Compound; Symmetry; Method; Computed band-gap energy [eV]
Pb₈Sn₂Se₃S₃Te₄; Amm2; DFT-r2SCAN; 0.53